Computed values

Task: estimate the r2SCAN+D3(BJ)+SOC result for a Zr atom occupying a Hf lattice site (Zr_{Hf}) (14-fold site) in cubic Hf4O (space group Pm-3m) (1 in 32) (remark: doubtful: it includes the strain energy of another functional's geometry).
Answer: ΔE_sub -0.13 eV

Task: estimate the vdW-DF-cx result for a Pb atom occupying a Sb lattice site (Pb_{Sb}) in a sheet of GeSbTe3 (1 in 8) (remark: doubtful: it includes the strain energy of another functional's geometry).
Answer: ΔE_sub 0.09 eV

Q: What does GGA-PBEsol give for Ge substituting for As (next to 3 Hf and 3 Y) in Y5Hf3As8 (space group R-3m) (1 in 16)?
A: The ΔE_sub is 0.91 eV.

Task: estimate the r²SCAN result for a Si atom occupying an Al lattice site (Si_{Al}) (next to 2 P and 2 Sb) in tetragonal Al3P2Sb (space group I-4m2) (1 in 15).
Answer: ΔE_sub 1.95 eV

Task: estimate the r2SCAN+rVV10+SOC result for a Zr atom occupying a Ca lattice site (Zr_{Ca}) in rhombohedral Ca2RuZn3 (space group R-3m) (1 in 8).
Answer: ΔE_sub -0.08 eV

Q: What does r²SCAN give for Au substituting for Pt (site 2 of 2) in NbPt3 (space group Pmmn) (1 in 24)?
A: The ΔE_sub is 0.82 eV.

Task: estimate the r²SCAN result for a Zn atom occupying a Hg lattice site (Zn_{Hg}) in orthorhombic Cu2HgGeS2Se2 (space group Fmm2) (1 in 4).
Answer: ΔE_sub -1.15 eV

Task: estimate the MACE-MPA-0 (machine-learned potential) result for Co substituting for Ir (next to 6 Al, 4 Ir, 2 Ru and 2 Ti) in Ti2Ru3Ir3Al4 (space group Imm2) (1 in 6).
Answer: ΔE_sub 0.93 eV

Task: estimate the N12 result for a Ga atom occupying a Hg lattice site (Ga_{Hg}) (site 3 of 3) in monoclinic Hg3Zn3SeTe5 (space group Pm) (1 in 6) (remark: doubtful: it includes the strain energy of another functional's geometry).
Answer: ΔE_sub 0.22 eV

Q: What does HSE give for an Al atom occupying a Zn lattice site (Al_{Zn}) in orthorhombic Hf2PdZnGe2 (space group Pmc21) (1 in 4)?
A: The ΔE_sub is -0.34 eV.

Q: What does GGA-PBEsol give for a vanadium atom occupying a Ti lattice site in rhombohedral SnB2TiO6 (space group R-3) (1 in 4)?
A: The ΔE_sub is 2.61 eV.

Task: estimate the OFR2 result for a Mo atom occupying a Ti lattice site (Mo_{Ti}) in tetragonal Ti2AlSn (space group P4/mmm) (1 in 16) (remark: doubtful: it includes the strain energy of another functional's geometry).
Answer: ΔE_sub 0.94 eV

Q: What does r²SCAN give for a Si atom occupying an Al lattice site (Si_{Al}) in rhombohedral Sc2VAlO6 (space group R3) (1 in 4)?
A: The ΔE_sub is 1.78 eV.

Q: What does PET-OMat-S (machine-learned potential) give for a Sb atom occupying an Ir lattice site (Sb_{Ir}) in rhombohedral Ba4IrO6 (space group R-3c) (1 in 4)?
A: The ΔE_sub is -2.67 eV.

Q: What does r2SCAN+rVV10 give for an As atom occupying a Ge lattice site (As_{Ge}) (site 1 of 2) in cubic Fe2AlGe (space group Pm-3m) (1 in 8)?
A: The ΔE_sub is 0.04 eV.

Q: What does MACE-MPA-0 (machine-learned potential) give for a Si atom occupying a Sb lattice site (Si_{Sb}) (site 3 of 3) in monoclinic Ga6AlAs4Sb3 (space group Cm) (1 in 9)?
A: The ΔE_sub is 0.37 eV.